Simulation summary

1. PtZnO$_{3}$ in Cmcm: SevenNet-l3i5 (machine-learned potential) formation energy per atom -0.73 eV/atom